Calculated properties

- Ni2In3 (space group P-3m1, #164), at a temperature of 600 K: r2SCAN (remark: metallic, and in good metals electrons carry most of the heat; by r2SCAN, their part is 100 W/(m K) at 300 K; the lattice part leaves out scattering by electrons, so may be too high) lattice thermal conductivity (a) 1.5 W/(m K), lattice thermal conductivity (b) 1.5 W/(m K), lattice thermal conductivity (c) 2.1 W/(m K)
- Er3NiGaS7 (space group P63), at 300 K: r2SCAN lattice thermal conductivity (a) 1.3 W/(m K), lattice thermal conductivity (b) 1.3 W/(m K), lattice thermal conductivity (c) 2.4 W/(m K)